Simulation summary

1. FeNa3O4 (Pmn21): DFT-LDA maximum first-shell O–neighbour separation r_max 1.735 angstrom
2. Co3NiSiGe (P3m1): DFT (PBE) DOS near EF (about ±0.2 eV) 0.805 states/eV per atom, spin polarization P close to the Fermi level -8.49 %, largest atomic spin magnetic moment 0.370 μB
3. ordered MgS0.5Se0.5 (R3m): HSE06@PBE calculated bandgap energy 3.66 eV
4. GeTaCSn (P3m1): DFT (PBE) (remark: without LO-TO splitting) highest-frequency Γ mode without LO–TO splitting 648 1/cm